## amorphous-phase InGaZnO$_{4}$, Zn atom (neighbours O at 1.95, 1.99, 2.04 and 2.09 Å; nearest metal Ga at 2.78 Å; 2.13 Å from the defect) at an O vacancy (charge +2; the missing O was bonded to 1 Ga and 3 Zn; nearest metals Zn at 2.1 Å, Zn at 2.6 Å, Zn at 2.7 Å, Ga at 2.9 Å and In at 3.5 Å)
HSE06 ΔSCF on r2SCAN geometries results
remark: not checked against measurements; a learned potential made the glass; without the cell's charged background, about 0.2 eV higher per unit of positive charge
Zn 2p XPS binding energy shift vs. the mean over Zn atoms in the defect-free film: 0.67 eV